First-principles data

With HISS, we obtain for Cl_O in a-InGaZnO4 (at an O site originally bonded to Ga at 1.83 Å, In at 2.11 Å, In at 2.18 Å, In at 2.27 Å) (remark: a learned potential made the glass; not checked against measurements; one site in one model; a lower form of another sort isn't counted) a Fermi level, counted upwards from the conduction band minimum, at which the ion takes two electrons and parts into a neutral O vacancy and a distant ion (charge +1) of -0.69 eV.